Computed values

reaction Ni(dmap)* → Ni* + dmap* on Al/Ni-terminated NiAl(110), dmap: 1-dimethylamino-2-propoxide by rev-vdW-DF2 => Ni-N bond length in the transition state (breaking bond) 2.71 Å, magnitude of the imaginary frequency at the transition state in the rigid-slab approximation 76 cm^-1, Q_ads^TS (Bader, net) -1.43 e, ΔZPE‡ (forward) -0.07 eV
reaction Ni(Me-amd)* + H* → Ni* + HMe-amd* on Si-terminated NiSi2(111), HMe-amd: N,N'-dimethylacetamidine, Me-amd: N,N'-dimethylacetamidinate by rev-vdW-DF2 => Ni-N bond length in the transition state (breaking bond) 3.68 Å, TS N···H distance (bond formation) 1.55 Å, magnitude of the imaginary frequency at the transition state in the rigid-slab approximation 637 cm^-1, Q_ads^TS (Bader, net) -1.26 e, ΔZPE‡ (forward) -0.09 eV
reaction Ni(CH3N(CH2)CH2CH(CH3)O)* → Ni* + CH3N(CH2)CH2CH(CH3)O* on Ni-terminated δ-Ni2Si(100) (axes b < a < c) by rev-vdW-DF2 (remark: the barrier may be too low, as DFT didn't follow the whole path; DFT didn't follow the whole path) => Ni-N bond length in the transition state (breaking bond) 3.00 Å, magnitude of the imaginary frequency at the transition state in the rigid-slab approximation 127 cm^-1, Q_ads^TS (Bader, net) -0.87 e, ΔZPE‡ (forward) -0.11 eV
reaction Ni(iPr-amd)2* → Ni(iPr-amd)* + iPr-amd* on Ni/Si-terminated NiSi(111) precovered with 2.6 H per nm², 1.54 nm² cell, iPr-amd: N,N'-diisopropylacetamidinate by rev-vdW-DF2 (remark: the layer rearranges into a higher form than its reference, and a lower one may exist) => Ni-N bond length in the transition state (breaking bond) 2.63 Å, magnitude of the imaginary frequency at the transition state in the rigid-slab approximation 38 cm^-1, Q_ads^TS (Bader, net) -1.52 e